Simulation summary

formula, symmetry, system, functional, remark, result
ordered Ta0.75Nb0.25, P4/mmm, "neutral vacant Ta site (next to 8 Ta), 32 atoms per supercell", DFT-r2SCAN, -, DOS near E_F (about ±0.4 eV) 1.198 states/eV per atom
Mo2Ti(10-11) surface, P-3m1, 8.9 Å thick, MS-B86bl, doubtful: it includes the strain energy of another functional's geometry, surface energy per unit area 2.74 J m-2
ordered ScOCl0.5Br0.5, Pmm2, "two-dimensional crystal, layer number N = 1", N12, -, conduction-band effective mass 1.23 mₑ
pyrochlore Zr2Lu2O7, -, -, DFT-HSE06, -, calculated E_g 3.89 eV
Bi3In4SbS8, R-3m, -, AM05, doubtful: it includes the strain energy of another functional's geometry, formation enthalpy -0.40 eV per atom
Sc4AsTeSe3, Cm, -, DFT-PBEsol, -, "isotropic aggregate V_P 4.883 km s⁻¹; speed of sound (shear waves, polycrystal) 2.912 km s⁻¹; elastic-constant Debye temperature T_D 340.0 K"
CoHfSi2(001) surface, Cmcm, 7.8 Å thick, PET-OMat-S (machine-learned potential), -, surface energy per unit area 1.52 J m-2
ordered Sr4.5Ca0.5Si3, C2/m, "neutral Si interstitial, 32 atoms per supercell", HSE12s, -, DOS near E_F (about ±0.4 eV) 0.414 states/eV per atom
HgIn4As4Se, R3m, "(11-20) surface, 8.6 Å film", TM, doubtful: it includes the strain energy of another functional's geometry, surface energy per unit area 0.46 J m-2
CuNiSrSi, P-6m2, "Au incorporated on the Cu sublattice, on 1 of 8 sublattice sites", DFT-r2SCAN, -, lattice parameter a 4.083 Å; c-axis length 10.59 Å; mean dopant–neighbour distance over the 6 closest atoms 2.551 Å; per-atom volume change ΔV/V_0 1.242 %
rhombohedral FeBiO3, R3c, "Pt incorporated on the Fe sublattice, on 1 of 8 sublattice sites", r2SCAN+rVV10, -, net spin magnetic moment per cell 4 Bohr magnetons; max. atomic spin moment m_s 3.874 Bohr magnetons
PtSn2TiSe8, P2/m, "neutral Se-on-Sn antisite defect (site 2 of 2), 24 atoms per supercell", SOGGA11, -, DOS near E_F (about ±0.4 eV) 0.187 states/eV per atom
Sn4AgSb5(100) surface, I4/mmm, 8.5 Å thick, PET-OMat-S (machine-learned potential), -, surface energy per unit area 0.26 J m-2
ordered Hf0.8Zr0.2Se1.6Te0.4, -, "neutral Zr-on-Hf antisite defect (site 2 of 4) in a sheet, 30 atoms per supercell", DFT-PBEsol, -, z_max − z_min of the atomic positions 3.740 Å; mean outward relaxation of the nearest neighbours around the defect 0.018 Å; displacement d_max of the most displaced host atom 0.022 Å
Ru2CaS5O, Cm, -, DFT-PBEsol, -, average distance between O and its 2 nearest neighbours 2.020 Å; average distance between S and its 2 nearest neighbours 2.278 Å
CeYbSe3(100) surface, Cmcm, 8.0 Å thick, PET-OMat-S (machine-learned potential), -, surface energy per unit area 0.67 J m-2